Ga4Ge2TeSe (I-4); PBEsol; ΔE_f: -0.21 eV/atom
SnSiSe3 (R-3); vdW-DF3-opt1; ΔE_f: -0.26 eV/atom
WZrSi (Fmmm); PBEsol; ΔE_f: -0.50 eV/atom
Sn2GePb5 (Pm); PBEsol; ΔE_f: 0.25 eV/atom
Pd3ZrB (Pm-3m); GAM; ΔE_f: -0.19 eV/atom
Zn6ZrSc2 (P6/mmm); rVV10 (remark: doubtful: it includes the strain energy of another functional's geometry); ΔE_f: -0.33 eV/atom
TlSnBr3 (R3c); PBEsol+SOC (remark: doubtful: it includes the strain energy of another functional's geometry); ΔE_f: -0.88 eV/atom
Li2Sr2SSeF2 (P4mm); r2SCAN; ΔE_f: -2.76 eV/atom
NiVTi2 (P4/mmm); HSE06; ΔE_f: -0.16 eV/atom
titanium nickel tin (TiNiSn) (P6_3/mmc); HSE06 (remark: doubtful: it includes the strain energy of another functional's geometry); ΔE_f: -0.43 eV/atom
Al5As4Sb (I-4m2); PBEsol; ΔE_f: -0.35 eV/atom
InCuAuPd (Pmmm); HSE06 (remark: doubtful: it includes the strain energy of another functional's geometry); ΔE_f: -0.38 eV/atom
Zn2SrO3 (Immm); r2SCAN; ΔE_f: -2.06 eV/atom
Hf2LaNaO6 (R3); r2SCAN; ΔE_f: -3.51 eV/atom
Ca3MnCuO5 (Imm2); BLYP; ΔE_f: -2.39 eV/atom
GaInP2 (P3m1); AM05; ΔE_f: -0.27 eV/atom